Within r²SCAN, thallium copper bromide (Tl2CuBr4) [P4/mmm] is found to have an E_f of -0.73 eV atom⁻¹.